When Mo2 N3 V1 (R32, No. 155) is calculated with PBEsol, the longitudinal acoustic velocity (polycrystalline average) is 8.986 km/s, the polycrystalline shear wave velocity is 5.198 km/s and the Debye temperature derived from elastic moduli is 813.4 K. We ran MACE-MPA-0 (machine-learned potential) on Al1 As2 In3 Sb2 (Pmm2, No. 25) and found that its longitudinal acoustic velocity (polycrystalline average) is 3.799 km/s, its polycrystalline shear wave velocity is 1.973 km/s and its Debye temperature derived from elastic moduli is 208.9 K. When Co1 La1 Rh1 (Imma, No. 74) is calculated with PBEsol (remark: not the ground state), the longitudinal acoustic velocity (polycrystalline average) is 4.200 km/s, the polycrystalline shear wave velocity is 1.815 km/s and the Debye temperature derived from elastic moduli is 238.2 K. We ran PBEsol on Al1 Ga3 Rh4 Y2 (Amm2, No. 38) and found that its longitudinal acoustic velocity (polycrystalline average) is 4.884 km/s, its polycrystalline shear wave velocity is 2.346 km/s and its Debye temperature derived from elastic moduli is 303.5 K. We ran PBEsol on In1 Ni2 Pd1 (P4/mmm, No. 123) and found that its longitudinal acoustic velocity (polycrystalline average) is 5.029 km/s, its polycrystalline shear wave velocity is 2.514 km/s and its Debye temperature derived from elastic moduli is 351.6 K. We ran PBEsol on NaSr2AcTeSe3 (Pm) and found that its longitudinal acoustic velocity (polycrystalline average) is 3.715 km/s, its polycrystalline shear wave velocity is 2.127 km/s and its Debye temperature derived from elastic moduli is 223.9 K. We ran PBEsol on Cs1 S1 Se2 V1 (P-1, No. 2) and found that its longitudinal acoustic velocity (polycrystalline average) is 2.599 km/s, its polycrystalline shear wave velocity is 1.436 km/s and its Debye temperature derived from elastic moduli is 156.8 K. We ran PET-OMAD-S (machine-learned potential) on L12 TaAl3 and found that its longitudinal acoustic velocity (polycrystalline average) is 5.032 km/s, its polycrystalline shear wave velocity is 2.435 km/s and its Debye temperature derived from elastic moduli is 325.9 K. We ran PBEsol on PoAlGaS4 (I-4) and found that its longitudinal acoustic velocity (polycrystalline average) is 3.351 km/s, its polycrystalline shear wave velocity is 2.188 km/s and its Debye temperature derived from elastic moduli is 250.2 K. We ran PBEsol on Ba1 Ga2 Pt2 Sn4 Sr1 (Amm2, No. 38) and found that its longitudinal acoustic velocity (polycrystalline average) is 3.639 km/s, its polycrystalline shear wave velocity is 1.920 km/s and its Debye temperature derived from elastic moduli is 221.1 K. When ordered Al0.8Ga0.2As (Imm2, No. 44) is calculated with PBEsol, the longitudinal acoustic velocity (polycrystalline average) is 5.582 km/s, the polycrystalline shear wave velocity is 3.162 km/s and the Debye temperature derived from elastic moduli is 369.1 K. When Al2 Lu5 O2 Y1 (I4/mmm, No. 139) is calculated with PBEsol, the longitudinal acoustic velocity (polycrystalline average) is 4.327 km/s, the polycrystalline shear wave velocity is 2.478 km/s and the Debye temperature derived from elastic moduli is 306.9 K. When Ag2 Ba1 Ga6 Sr1 (Amm2, No. 38) is calculated with PBEsol, the longitudinal acoustic velocity (polycrystalline average) is 3.803 km/s, the polycrystalline shear wave velocity is 2.045 km/s and the Debye temperature derived from elastic moduli is 244.4 K. When Au5 Mg4 Nb2 Pd1 (I4/mmm, No. 139) is calculated with PBEsol, the longitudinal acoustic velocity (polycrystalline average) is 4.064 km/s, the polycrystalline shear wave velocity is 2.067 km/s and the Debye temperature derived from elastic moduli is 269.1 K. When La3 P3 Se1 Sr3 Te2 (Cm, No. 8) is calculated with PBEsol, the longitudinal acoustic velocity (polycrystalline average) is 4.369 km/s, the polycrystalline shear wave velocity is 2.529 km/s and the Debye temperature derived from elastic moduli is 268.4 K. We ran r2SCAN on SrMnIrAs2 (F222) and found that its longitudinal acoustic velocity (polycrystalline average) is 3.657 km/s, its polycrystalline shear wave velocity is 1.792 km/s and its Debye temperature derived from elastic moduli is 219.8 K.